Computed values

Calculations on CaBi2Te4 (space group R-3m) with vdW-DF-cx yield a volume of 33.5 Å³/atom.